## Pb2SSe (R-3m), neutral Se interstitial, 28-atom cell, from the pure elements
PET-OMat-S (machine-learned potential) results
formation enthalpy: 1.5 eV

## W2Mo3S3Se7 (Cm, No. 8), neutral point defect S_{Mo} (next to 6 Se), 30-atom supercell, elemental reference states
rVV10 results
remark: doubtful: it relaxed to a cell whose proportions differ from the given one's by over 8%
formation enthalpy: 4.4 eV

## InAlPSb (R3m, No. 160), neutral point defect Al_{In}, 28-atom supercell, elemental reference states
DFT (PBE) results
remark: doubtful: it includes the strain energy of another functional's geometry
formation enthalpy: -0.9 eV

## PbSiC2 (R3m), neutral Li interstitial, under -1% of biaxial strain in the (0001) plane (on the ordered crystal's own axes), 28-atom cell, from the pure elements
PBE+D3(BJ) results
remark: doubtful: it includes the strain energy of another functional's geometry
formation enthalpy: 0.6 eV

## zincblende BP (F-43m, No. 216), neutral point defect V_{B}, phosphorus-rich, 54 atoms/cell
DFT (PBEsol) results
formation enthalpy: 2.7 eV

## Sn2S3Se (Imm2, No. 44), neutral point defect V_{Sn} (next to 5 S and 1 Se), 24-atom supercell, elemental reference states
r2SCAN+D3(BJ) results
remark: doubtful: it includes the strain energy of another functional's geometry
formation enthalpy: 3.7 eV

## InGaAlAs3 (indium gallium aluminum arsenide) (P3m1, No. 156), neutral point defect In_{Al}, 24-atom supercell, elemental reference states
rVV10 results
remark: doubtful: it includes the strain energy of another functional's geometry
formation enthalpy: 0.9 eV

## GaAlO3 (R32), neutral Al vacancy, 40-atom cell, from the pure elements
r2SCAN meta-GGA results
formation enthalpy: 12.9 eV

## Cs2Ge2Cl3Br3 (Cm, No. 8), neutral point defect Br_{Cl} (1-fold site), 30-atom supercell, elemental reference states
DFT (PBEsol) results
formation enthalpy: 0.3 eV

## SnGe3Si8 (P1, No. 1), neutral point defect O_{i}, 24-atom supercell, elemental reference states
MACE-MPA-0 (machine-learned potential) results
formation enthalpy: -2.7 eV

## InGa3Se4 (indium gallium selenide) (P3m1, No. 156), neutral point defect In_{i}, referenced to the elemental phases, 32 atoms per supercell, biaxial ε∥ = -1% in (0001)
DFT-LDA results
remark: doubtful: it includes the strain energy of another functional's geometry
formation enthalpy: 1.8 eV

## CaCN2 (R-3m), neutral Ca vacancy, 32-atom cell, from the pure elements
RPBE results
remark: doubtful: it includes the strain energy of another functional's geometry
formation enthalpy: 7.4 eV